DFT results

Crystal & System & Theory & Remark & Result \\
\hline
low quartz (SiO$_{2}$) & boron–phosphorus complex (BSi–PSi), charge -1, spin 1/2, about C1 symmetry, nucleus: O with 1 P at 1.61 Å and 1 Si at 1.62 Å, 1.61 Å from the atom with the most spin, the lower in isotropic coupling's size of 2 such & DFT-HSE06 & this charge is never the stable one & atomic p spin population ρ$_{p}$ (PAW sphere) 0.012 electrons \\
a-InGaO (In:Ga = 1:1) & In atom (bonded to 7 O; 2.61 Å from the defect) at an O vacancy holding two H (charge +2; as one H on metal and a hydroxyl; the missing O was bonded to 1 In and 2 Ga; nearest metals Ga at 1.6 Å, In at 2.1 Å, Ga at 2.7 Å, Ga at 3.0 Å and In at 3.2 Å) & LAK on r2SCAN geometries & such values missed their lab check, which had only other elements; a learned potential made the glass & ¹¹⁵In quadrupolar coupling constant C_Q -204 MHz \\
bare Ru(0001) & reaction MoO2Cl2 → MoO2Cl2* (between the inhibitors) at a full inhibitor layer of ethanol (bound by EtOH → C2H5O* + ½ H2; 5.7 per nm²), less one molecule per cell,, 1.57 nm² cell, gas at 10 Pa & transition-state theory on optB88-vdW//r2SCAN+rVV10 & not checked against measurements; from a constrained structure, not a true saddle; the adsorbed precursor is ionized, so this holds only at about one per cell; the inhibitors move aside, over an unknown barrier; the product can fall back, so it assumes a further step that takes 1 s; the top may be a constrained point on the way into the layer; with estimated vibrations & log₁₀ of the net reaction rate per surface site (s⁻¹) at 250 °C, side reactions ignored 4.2; log₁₀ of the net reaction rate per surface site (s⁻¹) at 400 °C, side reactions ignored 1.6; log₁₀ of the net reaction rate per surface site (s⁻¹) at 550 °C, side reactions ignored -1.1 \\
vapor-phase conversion of Rh(CH$_{2}$CHCH$_{2}$)(CO)$_{2}$ and Zn(C$_{2}$H$_{5}$)$_{2}$ into Rh(C$_{2}$H$_{5}$)(CO)$_{2}$ and Zn(CH$_{2}$CHCH$_{2}$)(C$_{2}$H$_{5}$) by exchange of ligands & - & collision-limit rate theory on r2SCAN-D4//ωB97X-D3(BJ) & not checked against measurements; no saddle was found, and the real rate may be far lower; one step's saddle wasn't found in DFT & upper-bound log₁₀[k$_{∞}$(100 °C)/(cm³ molec⁻¹ s⁻¹)] -21.9; upper-bound log₁₀[k$_{∞}$(200 °C)/(cm³ molec⁻¹ s⁻¹)] -19.1; upper-bound log₁₀[k$_{∞}$(300 °C)/(cm³ molec⁻¹ s⁻¹)] -17.3; upper-bound log₁₀[k$_{∞}$(400 °C)/(cm³ molec⁻¹ s⁻¹)] -16.0 \\
one Rh atom on free-standing monolayer GaSe with one Se vacancy in the upper face & - & r2SCAN+rVV10 & this method missed its lab check & adsorption energy at the most stable site, relative to the isolated atom (positive = bound) 6.71 eV; transition-state energy relative to the isolated atom, for passage through the sheet -2.75 eV; formation energy at the most stable site, referenced to bulk Rh -0.92 eV; transition-state energy of through-layer migration, bulk rhodium as reference 3.03 eV; energy relative to an adatom on the pristine sheet at its deepest site -4.03 eV; energy change from an adatom on the pristine sheet to the transition state for crossing the sheet -0.08 eV \\
low-density amorphous InGaZnO$_{4}$ (5.53 g/cm³) & Ga atom (bonded to 4 O; to 5 O without the defect; 2.43 Å from the defect) at an O vacancy (charge +2; the missing O was bonded to 2 Ga and 2 Zn; nearest metals Zn at 2.1 Å, Ga at 2.3 Å, Ga at 2.4 Å, Zn at 2.4 Å and Ga at 2.9 Å) & DFT-r2SCAN & not checked against measurements; a learned potential made the glass; without the cell's charged background, about 0.2 eV higher per unit of positive charge; with the core hole its sign may differ & Ga 1s binding energy shift in the initial-state approximation, relative to the Ga mean in the pristine film 0.51 eV; initial-state gallium 1s core-electron binding energy minus that of the same atom without the defect 0.53 eV \\
a-InGaZnO (In:Ga:Zn = 2:1:3) & In atom (neighbours O at 2.07, 2.10, 2.15 and 2.25 Å; nearest metal Zn at 2.95 Å; 1.9 Å from the defect) with the most spin in its sphere at an O vacancy (charge +1; the missing O was bonded to 2 In, 1 Ga and 1 Zn; nearest metals In at 1.9 Å, Zn at 2.2 Å, Ga at 2.3 Å, In at 2.8 Å and Zn at 3.7 Å) & LAK on r2SCAN geometries & a learned potential made the glass; this form is never the stable one in HSE06 & site-projected s spin magnetisation (PAW sphere) 0.091 electrons; p-electron spin moment of the atom within its PAW sphere 0.088 electrons; d contribution to the atomic spin moment inside the PAW sphere 0.003 electrons \\
isolated slab with 6 metal-atom layers built from bulk P21/c HfO$_{2}$ in the (010) orientation & unpassivated & r2SCAN+rVV10 & not checked against measurements & surface stress f along the 5.09 Å cell axis (f > 0 for tension) 0.92 N/m; tension-positive surface stress at right angles to the cell's 5.09 Å side 5.23 N/m; magnitude of the surface shear stress along the 5.09 Å cell edge 0.34 N/m \\
wurtzite-type AlN with calcium substituted on 16.7% and hafnium on 16.7% of the cation sites & (0001) thin film under +2% biaxial strain, one quasirandom Al$_{32}$Ca$_{8}$Hf$_{8}$N$_{48}$ supercell & DFT-PBEsol & not checked against measurements & √(C$_{33}$^D/ρ) 6.82 km/s \\
Mo4 cluster on Pt(111) & lowest-energy geometry found, no chemical reaction with the support & r2SCAN+rVV10 & this method missed its lab check; the program warned about an electronic state & energy gain per atom on clustering of isolated adatoms (positive if clustering is favourable) 0.49 eV; energy cost of splitting off one atom as an isolated adatom 0.65 eV; ΔE per atom relative to bulk metal 0.99 eV; E$_{b}$/n relative to isolated gas-phase atoms (positive = bound) 5.00 eV; energy required to break up into separate 2- and 2-atom clusters on the surface 1.39 eV \\
the gas-phase ion-pair formation e⁻ + SnF4(SMe2) → SnF3(SMe2)⁺ + F⁻ + e⁻ & - & PBE0-D3(BJ)//ωB97X-D3(BJ) & not checked against measurements & E$_{th}$ (thermochemical, 0 K) 8.69 eV \\
gas-phase fragmentation of AlBr$_{3}$⁺ to Br⁺ and neutral AlBr$_{2}$ & - & ωB97M-V//ωB97X-D3(BJ) & not checked against measurements & energy change on dissociation at 0 K 5.44 eV \\
bare rutile TiO2(110) & N atom (in C6H18HfN3; bonded to 2 C and Hf, and to Ti of the surface) of the adsorbed product of the step Hf(NMe2)4 → Hf(NMe2)3* + NMe2*, coverage 0.87 per nm² & HSE06 ΔSCF on r2SCAN+rVV10 geometries & not checked against measurements; the product may have lower forms & N 1s binding energy shift relative to N bonded to 2 C and one Hf in gas-phase TDMAH 1.04 eV \\
SiI2N(C(CH3)(NCH3))(CH3) adsorbed on Ni/Si-terminated NiSi(010) (axes b < a < c) & - & rev-vdW-DF2 & - & C–C bond length in the adsorbate 1.52 Å; intra-adsorbate N–Si bond length 1.80 Å; length of the longest Si-I bond within the adsorbed species 2.82 Å \\
amorphous In-Ga-Zn oxide (In:Ga:Zn = 1:2:1) & O atom (bonded to 2 Ga and 2 Zn at 1.81 to 2.32 Å), defect-free, quenched sample 2 & r2SCAN with semicore states & such values missed their lab check; a learned potential made the glass & ¹⁷O NMR quadrupolar coupling parameter C_Q 4.01 MHz \\
reaction Sc(acac)3(g) + 6 AlH3(N(CH3)3)(g) → Al3Sc(s) + 3 AlH2(acac)(g) + 6 N(CH3)3(g) + 6 H2(g) & acac: acetylacetonate & r2SCAN+rVV10//rev-vdW-DF2 & this method missed its lab check, putting depositions too far uphill & reaction energy (electronic) 1.13 eV; free energy of reaction, ΔG$_{r}$, at 200 °C and a partial pressure of 1 bar for each gas -4.14 eV; free energy of reaction, ΔG$_{r}$, at 300 °C and a partial pressure of 1 bar for each gas -5.15 eV; free energy of reaction, ΔG$_{r}$, at 400 °C and a partial pressure of 1 bar for each gas -6.16 eV \\